Computed values

| Compound | System | Functional | Restoring force on SiH2 at 8.22 fs [eV/Å] | Restoring force on SiH2 at 17.37 fs [eV/Å] | Restoring force on SiH2 at 28.11 fs [eV/Å] | Restoring force on SiH2 at 42.12 fs [eV/Å] | Restoring force on SiH2 at 65.56 fs [eV/Å] |
|---|---|---|---|---|---|---|---|
| Si(110) with H beyond one per top Si atom, the excess being 1.6 per nm² | recoil ejection of SiH2 from the surface, SiH2 group with 2 Si–Si bonds to the solid and its Si at 1.30 Å below the outermost atom, launched as a whole with 6.839 eV along the outward normal, 1.25 nm² surface cell, T = 0 K, single trajectory | r2SCAN molecular dynamics | 2.79 | 3.63 | 3.45 | 2.10 | 0.40 |